Calculated properties

formula  system  method  remark  initial-state O 1s binding-energy shift (relative to its element's mean in the defect-free film) [eV]  initial-state O 1s binding-energy shift (relative to the same atom without the defect) [eV]
underdense amorphous InGaZnO4 of density 4.75 g/cm³  O atom (bonded to 2 In, 1 Ga and 1 Zn; 3.53 Å from the defect) at an O vacancy (charge +2; the missing O was bonded to 3 In and 1 Ga; nearest metals In at 2.4 Å, In at 2.6 Å, Ga at 2.7 Å, In at 3.0 Å and Zn at 3.6 Å)  DFT (r2SCAN)  not checked against measurements; a learned potential made the glass; the structure isn't a minimum in HSE06; includes a lasting rearrangement of the glass; without the cell's charged background, about 0.2 eV higher per unit of positive charge; with the core hole its sign may differ  0.34  0.17